crystal, space group, theory, states at the Fermi level [per eV per atom]
Ca2Pd4AuGa3, P-4m2, r²SCAN, 0.36
Hf3Co2Zn3, "P-62m, hexagonal", r²SCAN, 0.62
Ba2AgTe4, "P-4m2, tetragonal", r2SCAN+rVV10, 0.40
MgRhIr2B, P4/mmm, r²SCAN, 0.40
AgGa11Sn, "C2/m, monoclinic", r²SCAN, 0.36
Y2AuGa8, P4/mmm, r²SCAN, 0.34
BaAg2GaGe, "P4/nmm, tetragonal", r²SCAN, 0.50
Eu2TiF8, "C2/m, monoclinic", r²SCAN, 0.90
Sc6RuPd5, "Cmmm, orthorhombic", r²SCAN, 0.58
La3Cu7Si4, "C2/m, monoclinic", r²SCAN, 0.36
SrIn5, "P6/mmm, hexagonal", r²SCAN, 0.47
Rb3HgNp3S8, C2/m, r2SCAN+rVV10, 0.30
Y4CoIn, "C2/c, monoclinic", r²SCAN, 0.75
HfCuZn11, "C2/m, monoclinic", r²SCAN, 0.19
ScZr2SnC, "P4/mmm, tetragonal", r²SCAN, 0.62
Ni2PdZn4, "I4/mmm, tetragonal", r²SCAN, 0.35
Sc4PdCu2Al, "R-3m, rhombohedral", r²SCAN, 0.70
Zr2Ti2In, "I4/mmm, tetragonal", r²SCAN, 1.06
Ti2Mo2C3, "C2/m, monoclinic", r²SCAN, 0.35
Pd4InGe, "Pnma, orthorhombic", r²SCAN, 0.35
Mn2Ni9Zn, "P4/mmm, tetragonal", r²SCAN, 0.55
PbMgOsO6, P312, r²SCAN, 0.065
Nb2Mo8Mn, "C2/m, monoclinic", r²SCAN, 0.66
PdSe2, "Pbcn, orthorhombic", r²SCAN, 0.57